Task: estimate the r²SCAN ΔSCF on r²SCAN+rVV10 geometries result for a surface O atom (bonded to H and Si, and to Hf of the adsorbate; level with the adsorbate-free surface's top heavy atom) beside the adsorbed product of the step O-Hf(NEtMe)3* + H → O-Hf(NEtMe)2(NMeCHMe)* + H2 (earlier: Hf(NEtMe)4 binds at O-H and loses NEtMe as HNEtMe) on (101) surface of α-cristobalite SiO2 with a single-silanol density of 4.9 nm⁻² (coverage 0.61 per nm²) (remark: its lab check passed, but had no case like this; the product may have lower forms; less sure, as electrons probably drifted into a level that the hole pulls down).
Answer: core-level O 1s binding energy (from the vacuum level of the adsorbate-free surface, calibrated to one measured line) 538.96 eV, core-level O 1s binding-energy shift (relative to the substrate's own line) 0.99 eV and final-state (screening) part of the O 1s shift (relative to the substrate's own line) 0.09 eV

Task: estimate the PBEsol ΔSCF on r²SCAN+rVV10 geometries result for a surface O atom (bonded to H and 2 Al, and to Ga of the adsorbate; donating 2 H bonds to O; 0.1 Å above the adsorbate-free surface's top heavy atom) beside the adsorbed product of the step O-H* + GaMe3 → O-GaMe2* + CH4 on hydroxylated α-Al2O3(0001) termination with 15.3 μ-OH/nm² (coverage 0.73 per nm²) (remark: its lab check passed, but had no case like this; the product may have lower forms).
Answer: core-level O 1s binding energy (from the vacuum level of the adsorbate-free surface, calibrated to one measured line) 535.97 eV and core-level O 1s binding-energy shift (relative to the substrate's own line) 1.63 eV

Task: estimate the HSE06 ΔSCF on r²SCAN+rVV10 geometries result for a surface O atom (bonded to H and 2 Hf; 0.1 Å above the adsorbate-free surface's top heavy atom) beside reacted acetylacetone (enol) (split into C5H7O2 (on Hf) and H (on O)) on bare monoclinic-phase HfO2 (-111) substrate (coverage 0.76 per nm²) (remark: its lab check passed, but had no case like this; other products may be lower).
Answer: core-level O 1s binding energy (from the vacuum level of the adsorbate-free surface, calibrated to one measured line) 537.00 eV and core-level O 1s binding-energy shift (relative to the substrate's own line) 1.51 eV